{"compound": "1T-Gd2CCl2", "method": "HSE06+D3(BJ)", "net magnetic moment [μB per atom]": 2.8}
{"compound": "NaCaLaF6", "space_group": "P3", "system": "-2% biaxial strain in the (0001) plane", "method": "DFT-LDA", "energy relative to the unstrained cell [meV/atom]": 5.070, "mean in-plane stress, positive in tension [GPa]": -2.867}